Relaxed structures from a DFT study of an O vacancy near the interface of nitrided SiO2 on the polar faces of 4H-SiC

They can include metastable forms and reference structures, such as a clean host or a free molecule. Learned potentials proposed many of the starting structures, and made any amorphous part.

A reaction's end (C83H5N13O62Si122), relaxed in HSE06:
285
Lattice="11.0972 0 0 -0.4268 11.089 0 -0.4669 -0.38 26.8402" pbc="T T T"
C 7.986 0.709 0.575
C 2.039 2.059 0.715
C 0.178 7.945 0.69
C 10.132 2.937 0.83
C 3.295 7.29 0.751
C 1.213 5.067 0.895
C 6.321 6.627 0.896
N 8.372 8.804 0.927
N 5.401 9.578 0.922
N 10.547 10.976 0.932
N 5.012 1.39 0.955
N 7.107 3.618 1.018
N 4.197 4.307 0.98
N 9.234 5.832 1.036
N 2.452 10.251 0.969
Si 9.732 1.136 1.343
Si 1.988 8.551 1.348
Si 10.042 9.296 1.33
Si 7.099 10.017 1.296
Si 1.582 0.328 1.388
Si 6.684 1.919 1.388
Si 3.767 2.607 1.378
Si 0.772 3.335 1.442
Si 5.856 4.831 1.409
Si 5.019 7.879 1.389
Si 4.139 10.77 1.402
Si 8.778 4.143 1.469
Si 2.946 5.524 1.464
Si -0.17 6.254 1.492
Si 8.034 7.099 1.452
C 9.682 1.141 3.24
C 1.984 8.508 3.248
C 10.124 9.25 3.238
C 7.126 10.042 3.218
C 1.579 0.391 3.272
C 6.71 1.868 3.271
C 3.712 2.609 3.273
C 0.748 3.341 3.309
C 8.835 4.098 3.329
C 5.856 4.852 3.299
C 2.882 5.572 3.326
C -0.121 6.298 3.341
C 7.988 7.075 3.321
C 4.972 7.808 3.276
C 4.136 10.75 3.283
Si 6.273 0.154 3.905
Si 3.287 0.889 3.911
Si 0.3 1.615 3.903
Si 8.407 2.363 3.912
Si 5.428 3.115 3.905
Si 2.454 3.84 3.932
Si 10.55 4.57 3.941
Si 7.554 5.343 3.939
Si 4.584 6.077 3.931
Si 1.589 6.797 3.928
Si 9.692 7.55 3.935
Si 6.696 8.312 3.898
Si 3.694 9.027 3.906
Si 0.719 9.75 3.893
Si 8.836 10.496 3.871
C 6.274 0.148 5.801
C 3.289 0.888 5.802
C 0.299 1.617 5.792
C 8.412 2.36 5.8
C 5.432 3.108 5.796
C 2.447 3.844 5.812
C 10.551 4.579 5.817
C 7.556 5.335 5.818
C 4.581 6.072 5.814
C 1.588 6.802 5.815
C 9.691 7.548 5.816
C 6.695 8.295 5.798
C 3.702 9.021 5.803
C 0.726 9.748 5.788
C 8.835 10.489 5.773
Si 1.581 0.382 6.408
Si 9.69 1.119 6.405
Si 6.705 1.872 6.425
Si 3.729 2.613 6.419
Si 0.736 3.344 6.419
Si 8.833 4.095 6.415
Si 5.853 4.834 6.433
Si 2.876 5.573 6.426
Si -0.127 6.314 6.423
Si 7.98 7.06 6.432
Si 4.991 7.796 6.431
Si 2.003 8.524 6.439
Si 10.118 9.269 6.425
Si 7.128 10.011 6.422
Si 4.138 10.743 6.428
C 1.584 0.374 8.286
C 9.69 1.113 8.281
C 6.707 1.873 8.313
C 3.735 2.614 8.296
C 0.737 3.346 8.299
C 8.828 4.099 8.287
C 5.849 4.831 8.319
C 2.878 5.572 8.302
C -0.133 6.318 8.297
C 7.982 7.054 8.322
C 4.992 7.787 8.32
C 2.004 8.52 8.332
C 10.12 9.27 8.316
C 7.128 10.005 8.312
C 4.14 10.738 8.321
Si -0.116 -0.096 8.94
Si 7.987 0.639 8.939
Si 4.999 1.377 8.943
Si 2.037 2.088 8.889
Si 10.093 2.847 8.87
Si 7.133 3.603 8.94
Si 1.165 5.105 8.894
Si 9.269 5.813 8.939
Si 6.273 6.556 8.95
Si 8.413 8.781 8.945
Si 4.146 4.337 8.952
Si 3.288 7.288 8.962
Si 0.291 8.03 8.959
Si 5.421 9.504 8.951
Si 2.429 10.245 8.959
C 2.047 2.075 10.747
C 10.085 2.843 10.717
C -0.109 -0.089 10.842
C 7.99 0.641 10.833
C 4.994 1.375 10.834
C 7.141 3.606 10.832
C 1.167 5.116 10.752
C 9.273 5.808 10.838
C 6.277 6.552 10.843
C 8.417 8.787 10.836
C 5.416 9.49 10.848
C 4.149 4.337 10.857
C 3.281 7.278 10.865
C 0.279 8.025 10.864
C 2.423 10.238 10.865
Si 0.733 3.342 11.142
Si 9.71 1.152 11.438
Si 6.702 1.881 11.439
Si 8.867 4.07 11.44
Si 7.993 7.055 11.437
Si 1.59 0.403 11.5
Si 3.706 2.609 11.457
Si 5.867 4.829 11.479
Si 2.846 5.548 11.488
Si -0.12 6.283 11.49
Si 4.988 7.758 11.493
Si 1.986 8.503 11.484
Si 10.119 9.289 11.478
Si 7.122 10.007 11.453
Si 4.142 10.733 11.455
C 0.734 3.335 12.865
C 9.729 1.177 13.337
C 6.687 1.89 13.306
C 8.002 7.065 13.301
C 7.114 10.014 13.336
C 4.14 10.717 13.34
C 3.689 2.62 13.362
C 8.905 4.055 13.358
C 5.909 4.836 13.392
C 2.825 5.507 13.42
C -0.127 6.258 13.441
C 4.971 7.724 13.413
C 1.97 8.492 13.366
C 10.115 9.32 13.386
C 1.591 0.423 13.482
Si 6.26 0.164 13.932
Si 0.361 1.847 13.888
Si 8.408 2.362 13.927
Si 2.212 3.741 13.877
Si -0.37 4.388 13.894
Si 7.668 5.338 13.921
Si 3.687 8.989 13.918
Si 8.805 10.56 13.946
Si 3.334 0.893 13.982
Si 5.423 3.13 13.981
Si 9.681 7.59 13.956
Si 6.702 8.269 13.966
Si 4.551 5.962 14.05
Si 1.57 6.74 14.07
Si 0.722 9.749 14.062
C 0.739 3.306 15.178
H 6.715 8.267 15.446
O 7.964 5.464 15.533
O 3.494 8.949 15.539
O 3.633 0.965 15.601
O 8.385 2.191 15.566
O 8.551 10.743 15.581
N 6.304 0.406 15.672
N 5.375 3.095 15.741
O 4.536 5.66 15.688
N 9.514 7.789 15.669
N 1.642 6.804 15.843
N 0.748 9.434 15.807
Si 7.918 0.755 16.191
Si 5.051 1.451 16.256
H 0.725 3.277 16.265
Si 2.142 8.444 16.275
Si 8.993 6.333 16.426
Si 5.005 4.481 16.723
O 10.364 5.456 16.689
Si -0.601 8.782 16.694
Si 0.626 6.259 17.151
O 6.106 5.181 17.698
O 8.208 6.781 17.736
O 0.05 7.682 17.707
O 7.903 0.864 17.773
O 3.925 3.895 17.826
O 2.613 8.435 17.799
O 9.82 9.703 17.837
O 4.87 1.458 17.861
Si 6.865 6.348 18.509
O 1.203 5.659 18.565
Si 3.993 2.534 18.713
O 5.955 7.671 18.718
O 0.26 0.67 18.898
O 2.505 1.979 18.991
Si 10.017 10.459 19.245
Si 7.62 0.36 19.272
Si 2.471 8.854 19.334
O 6.012 10.334 19.315
O 2.06 10.415 19.354
Si 1.719 0.729 19.602
Si 5.53 8.839 19.756
O 8.555 10.778 19.773
O 7.435 5.792 19.908
O 10.151 6.127 19.98
Si 0.683 6.377 19.966
O 1.418 7.841 20.043
O 3.938 8.773 19.996
O 4.715 2.673 20.136
O 7.428 1.69 20.165
O -0.381 9.803 20.594
Si 8.822 5.499 20.682
O 8.841 3.88 20.895
O 1.459 0.817 21.211
O 6.226 8.485 21.165
Si 7.868 2.675 21.379
O 1.145 5.723 21.372
Si 5.071 2.409 21.677
Si 0.225 10.644 21.868
O 6.447 3.237 21.969
O 5.446 0.895 22.14
O 8.722 6.214 22.115
O 7.604 10.47 22.183
O 8.659 1.855 22.536
O 3.734 2.747 22.509
Si 6.671 9.209 22.52
O 10.542 0.052 22.796
O 1.256 9.852 22.842
Si 8.991 0.349 23.034
Si 1.242 5.71 22.977
O 6.375 5.818 23.206
O 1.613 4.179 23.319
Si 7.781 6.615 23.339
O 7.515 8.19 23.403
O 5.398 9.719 23.37
O 2.391 6.713 23.514
Si 5.311 0.142 23.57
Si 2.981 3.454 23.738
O -0.1 6.113 23.774
O 3.757 0.114 23.919
O 4.036 4.588 24.143
Si 2.081 10.235 24.196
Si 5.311 5.512 24.381
O 8.645 0.037 24.602
O 8.552 6.334 24.723
O 6.155 0.856 24.779
O 4.691 6.975 24.786
Si 3.097 7.34 24.82
O 2.555 2.468 24.948
O 2.702 8.902 24.861
Si 10.079 6.004 25.103
O 1.562 0.02 25.18
O -0.094 2.041 25.241
H 6.811 4.077 25.268
O 8.243 2.387 25.385
Si 7.6 0.86 25.543
O 10.019 4.42 25.489
O 6.142 4.719 25.52
Si 1.41 1.567 25.675
Si 9.743 2.87 25.855
O -0.402 7.134 26.134
O 2.568 6.656 26.192
H 0.797 4.7 26.647
H 5.915 6.31 26.659
